DFT results

According to PBEsol+SOC, Cu2UF6 (space group P321) has a magnetization M of 0.2 μB/atom.